ScHf2N3 (10-10) surface [P-3m1, trigonal], d_slab = 8.2 Å / r2SCAN+SOC / average DOS within approximately ±0.2 eV of the Fermi level 0.346 states/eV per atom
Au5Ag (0 1 0) surface [Cmmm, orthorhombic], d_slab = 12.4 Å / r2SCAN+D3(BJ) / average DOS within approximately ±0.2 eV of the Fermi level 0.271 states/eV per atom
Zr3Al2O [P4132], (001) surface, 7.3 Å film / LDA / average DOS within approximately ±0.2 eV of the Fermi level 0.728 states/eV per atom
Ru2CoNi2Al5 (1 1 0) surface [P4mm, tetragonal], d_slab = 8.3 Å / HSEsol / average DOS within approximately ±0.2 eV of the Fermi level 0.283 states/eV per atom
Zr2VN3 (0 1 0) surface [Immm, orthorhombic], d_slab = 6.7 Å / LDA / average DOS within approximately ±0.2 eV of the Fermi level 0.484 states/eV per atom / maximum spin magnetic moment on a single atom 0.004 Bohr magnetons
Y5Au4Al [P4/mmm, tetragonal] / GGA-PBEsol / average DOS within approximately ±0.2 eV of the Fermi level 0.590 states/eV per atom / GH 35.40 GPa / modulus of elasticity (Hill average) 93.76 GPa / elastic stiffness constant C11 128.3 GPa / elastic stiffness constant C12 71.92 GPa / elastic stiffness constant C13 69.77 GPa
Au3CuGa2 [Pmmn], (010) surface, 10.7 Å film / r²SCAN / average DOS within approximately ±0.2 eV of the Fermi level 0.321 states/eV per atom
Zr3Se4 (0 0 1) surface [C2/m, monoclinic], d_slab = 11.8 Å / r2SCAN+SOC / average DOS within approximately ±0.2 eV of the Fermi level 0.293 states/eV per atom
CaMgCu (1 0 0) surface [Pbcm, orthorhombic], d_slab = 5.7 Å / HSEsol / average DOS within approximately ±0.2 eV of the Fermi level 0.521 states/eV per atom
TiCoNiGa (1 1 0) surface [F-43m, cubic], d_slab = 6.1 Å / GGA-PBEsol / average DOS within approximately ±0.2 eV of the Fermi level 0.737 states/eV per atom / maximum spin magnetic moment on a single atom 0.000 Bohr magnetons
CaAuZn3 (1 0 0) surface [I4mm, tetragonal], d_slab = 4.1 Å / EV93 (remark: doubtful) / average DOS within approximately ±0.2 eV of the Fermi level 0.511 states/eV per atom
Ti2Nb2In, slab model of the (010) surface, thickness t ≈ 11 Å (ordered-cell indices), Ga substitution at the outermost In sites / HSE (remark: doubtful: the cells may be in different spin or electronic states, so their differences needn't come from the stated change) / average DOS within approximately ±0.2 eV of the Fermi level 0.503 states/eV per atom
Pd2Ni3GeSi3 (0 1 0) surface [Amm2, orthorhombic], d_slab = 10.7 Å / vdW-DF3-opt2 / average DOS within approximately ±0.2 eV of the Fermi level 0.405 states/eV per atom
CdSn4Te5 [I4, tetragonal] / LDA / average DOS within approximately ±0.2 eV of the Fermi level 0.136 states/eV per atom
LaYAgAl (1 1 0) surface [F-43m, cubic], d_slab = 5.2 Å / r²SCAN (remark: doubtful) / average DOS within approximately ±0.2 eV of the Fermi level 1.146 states/eV per atom
ordered Mg0.2Zn0.8Zr [P4/mmm, tetragonal] / BEEF-vdW / average DOS within approximately ±0.2 eV of the Fermi level 0.436 states/eV per atom
Fe3Ir8, (100) film, about 8 Å thick ({510} on the underlying cubic axes) / HSEsol / average DOS within approximately ±0.2 eV of the Fermi level 0.531 states/eV per atom / spin polarization P close to the Fermi level -1.49 % / maximum spin magnetic moment on a single atom 3.589 Bohr magnetons
ScPtNiGa [P63mc] / GGA-PBEsol / average DOS within approximately ±0.2 eV of the Fermi level 0.653 states/eV per atom / GH 47.17 GPa / modulus of elasticity (Hill average) 128.0 GPa / elastic stiffness constant C11 215.1 GPa / elastic stiffness constant C12 136.7 GPa / elastic stiffness constant C13 104.6 GPa
LaTi2Ga4 [I4/mmm, tetragonal] / GGA-PBEsol / average DOS within approximately ±0.2 eV of the Fermi level 0.869 states/eV per atom / GH 27.47 GPa / modulus of elasticity (Hill average) 75.18 GPa / elastic stiffness constant C11 174.2 GPa / elastic stiffness constant C12 75.48 GPa / elastic stiffness constant C13 53.90 GPa
Mg5La4Y [P4/mmm, tetragonal] / GGA-PBEsol / average DOS within approximately ±0.2 eV of the Fermi level 1.052 states/eV per atom / GH 22.11 GPa / modulus of elasticity (Hill average) 55.50 GPa / elastic stiffness constant C11 48.85 GPa / elastic stiffness constant C12 31.64 GPa / elastic stiffness constant C13 32.29 GPa
Cu2SiS3, slab model of the (010) surface, thickness t ≈ 11 Å (ordered-cell indices), Te substitution at the outermost S sites / GGA-PBEsol / average DOS within approximately ±0.2 eV of the Fermi level 0.165 states/eV per atom
CuAu5Sn4, (110) film, about 12 Å thick, with Si for the outermost Sn / HSE / average DOS within approximately ±0.2 eV of the Fermi level 0.358 states/eV per atom
HfCu2In, slab model of the (110) surface, roughly 9 Å in thickness, outermost Cu sites occupied by Co / HISS (remark: doubtful: the result may owe much to the strain of another method's geometry) / average DOS within approximately ±0.2 eV of the Fermi level 0.337 states/eV per atom / spin polarization P close to the Fermi level 30.35 % / maximum spin magnetic moment on a single atom 1.821 Bohr magnetons
TiPd2Zn3 [P4mm], (110) surface, 9.0 Å film / BEEF-vdW (remark: doubtful) / average DOS within approximately ±0.2 eV of the Fermi level 0.603 states/eV per atom